{"compound": "trigonal Al2Cd9O24Zn13", "space_group": "P3", "system": "dopants on mutually distant sites", "method": "SOGGA", "remark": "doubtful: it includes the strain energy of another functional's geometry", "E(pair) − E(isolated defects) [eV]": 1.070}
{"compound": "monoclinic Al5Ga2P2Sb6Si", "space_group": "Cm", "system": "near pair", "method": "LDA", "remark": "doubtful: it includes the strain energy of another functional's geometry", "E(pair) − E(isolated defects) [eV]": -0.157}
{"compound": "Cu4Zn2Sn2TeS5Se2", "space_group": "P1", "system": "middle pair", "method": "WC", "remark": "doubtful: it includes the strain energy of another functional's geometry", "E(pair) − E(isolated defects) [eV]": 0.035}
{"compound": "monoclinic As2Ga5P2Sb2Sn", "space_group": "Cm", "system": "pair arrangement: intermediate", "method": "r²SCAN", "remark": "doubtful", "E(pair) − E(isolated defects) [eV]": -0.004}
{"compound": "trigonal HfN4Ti7Zn4", "space_group": "P-3m1", "system": "pair arrangement: intermediate", "method": "OFR2", "remark": "doubtful: it includes the strain energy of another functional's geometry", "E(pair) − E(isolated defects) [eV]": -0.022}
{"compound": "monoclinic Br2Hf15Te10", "space_group": "Cm", "system": "near pair", "method": "r2SCAN+rVV10", "remark": "doubtful: it includes the strain energy of another functional's geometry", "E(pair) − E(isolated defects) [eV]": 0.036}
{"compound": "monoclinic Al7As8Cd2GeS2", "space_group": "Cm", "system": "dopants on mutually distant sites", "method": "LDA", "remark": "doubtful: it includes the strain energy of another functional's geometry", "E(pair) − E(isolated defects) [eV]": -0.005}
{"compound": "Ti8FeCo7", "space_group": "Fd-3m", "system": "far pair", "method": "SevenNet-0 (machine-learned potential)", "E(pair) − E(isolated defects) [eV]": 0.139}
{"compound": "tetragonal C27Ca2Ta25", "space_group": "I4/mmm", "system": "pair arrangement: intermediate", "method": "HSE06", "remark": "doubtful: it includes the strain energy of another functional's geometry", "E(pair) − E(isolated defects) [eV]": 0.555}
{"compound": "trigonal Au5Co3CuIn6", "space_group": "P31m", "system": "pair arrangement: intermediate", "method": "HISS", "remark": "doubtful: it includes the strain energy of another functional's geometry", "E(pair) − E(isolated defects) [eV]": -0.872}
{"compound": "orthorhombic Ir8Mg5Nb2Pb", "space_group": "Cmmm", "system": "pair arrangement: intermediate", "method": "HSE06", "remark": "doubtful: it includes the strain energy of another functional's geometry", "E(pair) − E(isolated defects) [eV]": 0.720}
{"compound": "monoclinic Ca2In4NO7", "space_group": "Cm", "system": "near pair", "method": "SOGGA11", "remark": "doubtful: it includes the strain energy of another functional's geometry", "E(pair) − E(isolated defects) [eV]": -1.532}
{"compound": "Rb2Sr4Bi2O9F", "space_group": "Pmmm", "system": "middle pair", "method": "HSE06", "remark": "doubtful: it includes the strain energy of another functional's geometry", "E(pair) − E(isolated defects) [eV]": 0.312}
{"compound": "trigonal Cu22Mg9Zn2Zr3", "space_group": "P31m", "system": "pair arrangement: intermediate", "method": "SG4", "remark": "doubtful: it includes the strain energy of another functional's geometry", "E(pair) − E(isolated defects) [eV]": 0.045}
{"compound": "trigonal Ga9S3Se5Te", "space_group": "P31m", "system": "pair arrangement: intermediate", "method": "B1WC", "remark": "doubtful: it includes the strain energy of another functional's geometry", "E(pair) − E(isolated defects) [eV]": -0.038}
{"compound": "monoclinic Al3C9Ta11Ti", "space_group": "Cm", "system": "dopants on mutually distant sites", "method": "PET-OMAD-S (machine-learned potential)", "E(pair) − E(isolated defects) [eV]": 0.213}
{"compound": "monoclinic Bi2Nb9S16", "space_group": "Cm", "system": "near pair", "method": "SevenNet-0 (machine-learned potential)", "remark": "doubtful: it includes the strain energy of another functional's geometry", "E(pair) − E(isolated defects) [eV]": 0.002}
{"compound": "SrHf14Si9", "space_group": "Cm", "system": "close pair", "method": "r²SCAN", "remark": "doubtful", "E(pair) − E(isolated defects) [eV]": -0.479}
{"compound": "Pd8Al7Ga", "space_group": "I4/mmm", "system": "close pair", "method": "vdW-DF2", "remark": "doubtful: it includes the strain energy of another functional's geometry", "E(pair) − E(isolated defects) [eV]": -0.022}
{"compound": "Rh6Sn6SbS5", "space_group": "P-1", "system": "middle pair", "method": "r²SCAN", "remark": "doubtful", "E(pair) − E(isolated defects) [eV]": 0.183}
{"compound": "triclinic Bi2Hg13Se9Te6", "space_group": "P1", "system": "near pair", "method": "PBEsol", "remark": "doubtful", "E(pair) − E(isolated defects) [eV]": -0.486}
{"compound": "Cs6Na2Pb7Sb", "space_group": "P1", "system": "close pair", "method": "vdW-DF3-opt1", "remark": "doubtful: it includes the strain energy of another functional's geometry", "E(pair) − E(isolated defects) [eV]": -0.018}
{"compound": "triclinic B6Nb7S", "space_group": "P-1", "system": "dopants on mutually distant sites", "method": "CHGNet 0.3.0 (machine-learned potential)", "E(pair) − E(isolated defects) [eV]": -0.135}
{"compound": "Sr9YAg4Zn2", "space_group": "Cm", "system": "middle pair", "method": "optPBE-vdW", "remark": "doubtful: it includes the strain energy of another functional's geometry", "E(pair) − E(isolated defects) [eV]": 0.046}